Computed values

| Compound | Symmetry | Case | Functional | Remark | Result |
|---|---|---|---|---|---|
| SrAu₃Ag₂ | P6/mmm | - | DFT-HSE06 | doubtful: it includes the strain energy of another functional's geometry | formation energy from the elements -0.4 eV per atom |
| 4H hexagonal metallic silver | - | - | HISS | without LO-TO splitting | ω_max(Γ) 152 cm^-1 |
| Au₂Tl₂I₃Br₅ | P1 | -1.5% isotropic strain within the (001) plane | rVV10 | without LO-TO splitting | ω_max(Γ) 217 cm^-1 |
| Pb₄SnSe₂Te₃ | R3m | -3% isotropic strain within the (0001) plane | DFT-r2SCAN | - | a-axis lattice constant 4.360 Å; c 56.75 Å; density 7.937 g cm⁻³; average nearest-neighbour interatomic distance 3.122 Å; shortest Sn nearest-neighbour distance 3.134 Å; distance from tin to the furthest atom in its first coordination sphere 3.150 Å |
| TaPb₂CGe₂ | I-4m2 | - | DFT-HSE06 | - | density of electronic states g(E) within roughly 0.2 eV on either side of the Fermi level 0.381 states/eV per atom |
| KGaS₂ (potassium gallium disulfide) | I4/mcm | - | vdW-DF | doubtful: it includes the strain energy of another functional's geometry | formation energy from the elements -1.2 eV per atom |
| HfPd2P2 | P-3m1 | - | MS-B86bl | - | cell volume per atom 16 Å3/atom |
| WAs₂ (tungsten diarsenide) | C2/m | biaxially strained by +1% in the (001) plane, cell otherwise fixed | DFT-r2SCAN | - | density of electronic states g(E) within roughly 0.2 eV on either side of the Fermi level 0.385 states/eV per atom; energy difference ΔE with respect to the unstrained lattice 3.779 meV/atom; mean in-plane normal stress in the tension-positive convention 3.369 GPa |
| TaPt₂SeS₄Te | Cm | - | HSE06+D3(BJ) | - | cell volume per atom 19 Å3/atom |
| NiSbO2 | C2221 | +3% uniaxial strain along [100] | v2-sregTM | - | density of electronic states g(E) within roughly 0.2 eV on either side of the Fermi level 0.123 states/eV per atom; near-EF spin polarization -62.16 %; largest atomic spin magnetic moment 0.986 Bohr magnetons |
| SOCl₂ (sulfurous oxychloride) | P2₁/m | - | r2SCAN+D3(BJ)-ATM | - | static εr 4 |
| Be₄Se₃O | P-43m | [110] axis strained uniaxially by +1% | DFT-PBEsol | - | cell volume per atom 14 Å3/atom |
| ZrNbRu2 | P4/mmm | - | r2SCAN+SOC | - | cell volume per atom 17 Å3/atom |
| NaZnSb (sodium zinc antimonide) | P-6m2 | - | PET-MAD-S 1.6 (machine-learned potential) | without LO-TO splitting | ω_max(Γ) 224 cm^-1 |
| Hf₂Ge | I4/mcm | - | optB88-vdW | - | density of electronic states g(E) within roughly 0.2 eV on either side of the Fermi level 0.388 states/eV per atom |
| HfSnPt₂Se₈ | P2/m | [100] axis strained uniaxially by +1.2% | r2SCAN+D3(BJ) | - | distance from selenium to the furthest atom in its first coordination sphere 2.698 Å; mean lateral strain ε_lat -0.364 % |